Computed values

LiCuHfBr6 [R3, #146] by GGA-PBEsol (remark: doubtful: the cell and its end members may not have kept one structure) => ΔH_mix relative to Cu2HfBr6 (R-3) and Li2HfBr6 (R-3) 5.284 meV atom⁻¹
ordered MgSb1.5As0.5 [C2, #5] by HSEsol+SOC => theoretical energy band gap 1.21 eV
TaNb2N3 [P31m, #157] by HSE => cell volume per atom 12.9 A^3/atom
ordered NiGe0.5Si0.5 [Pmn21, #31] by r²SCAN => ΔE_f -0.36 eV per atom
C15 ZrCr2 [Fd-3m, #227] by GGA-PBEsol => softest optical mode frequency at q = 0 (negative if unstable) 189.5 cm-1
TiNbTaN3 [Cm] by MS-PBEl (remark: doubtful: it includes the strain energy of another functional's geometry) => ΔE_f -1.14 eV per atom
half-Heusler TiIrAs [F-43m], at 8 GPa by r²SCAN (remark: without LO-TO splitting) => highest optical phonon frequency at Γ 277 cm-1
Nb5MoC3N3 [P3m1] by MS0 => mean density of states in a window of roughly ±0.4 eV centred on E_F 0.357 states/eV per atom
ordered In0.2Al0.8P0.6As0.4 [R3m, #160], at a pressure of 3 GPa by GGA-PBEsol (remark: without LO-TO splitting) => highest optical phonon frequency at Γ 472 cm-1
Zn6SeSTe4 [I222, #23], -1.6% equibiaxial strain in (010) by r2SCAN+rVV10 => theoretical energy band gap 0.83 eV
ordered Pd2Ge0.5Si0.5 [P4/mmm, #123] by GGA-PBEsol => bulk modulus B 169 GPa
LiCaCO3F [P-6m2, #187] by AM05 => theoretical direct band gap 4.068 eV
V2AsC MAX phase by r²SCAN => density ρ 6.656 g/cm^3, mean nearest-neighbor separation 2.185 angstrom, lattice parameter along the a axis 3.111 angstrom, lattice parameter c 11.24 angstrom, As-site bond length averaged over the 12 nearest neighbours 2.820 angstrom [measured: density = 6.63 g/cm³ (theoretical density from lattice parameters), a = 3.11, c = 11.3 Å (MAX phase)]
BeCd2Zn5Te8 [R3m, #160] by HSE => theoretical energy band gap 1.87 eV
Zn5Pb [R32, #155] by HSE => mean density of states in a window of roughly ±0.2 eV centred on E_F 0.199 states/eV per atom
ordered YSc0.5In0.5N2 [Cmmm, #65], +1.2% equibiaxial strain in (001) by GGA-PBEsol (remark: doubtful) => low-frequency dielectric constant 143.1
La2Co3Ge [R-3m, #166] by PET-OMat-S (machine-learned potential) => cell volume per atom 17.1 A^3/atom
HfZrCuZn [P4mm, #99] by LDA => mean density of states in a window of roughly ±0.2 eV centred on E_F 0.976 states/eV per atom, mean Fermi speed 2.346 10⁵ m/s
LuPtSi [Pnma], on the lattice of HfPtSi by GGA-PBEsol => mean nearest-neighbor separation 2.543 angstrom, Lu-site bond length averaged over the 15 nearest neighbours 3.021 angstrom
HfZrCuIn [I4/mmm, #139], at a pressure of 15 GPa by HSE => theoretical energy band gap 0.00 eV
In2SnBi2 [C2/m], +1% biaxial strain in the (100) plane by r²SCAN => cell volume per atom 29.9 A^3/atom
ZrCuAl2 [P4/mmm] by GGA-PBEsol => Debye temperature derived from elastic moduli 494.1 K
RhCu7 [Fm-3m, #225] by GGA-PBEsol (remark: without LO-TO splitting) => highest optical phonon frequency at Γ 283 cm-1
Ru2Ni [I4/mmm, #139] by GGA-PBEsol (remark: without LO-TO splitting) => highest optical phonon frequency at Γ 256 cm-1